Calculations on a Fm-3m gold(111)/Cmc2_1 rubidium trisulfide (110) stack with r2SCAN+rVV10 (remark: this method failed a lab check: work of separation) yield a W_sep of 0.531 J/m^2.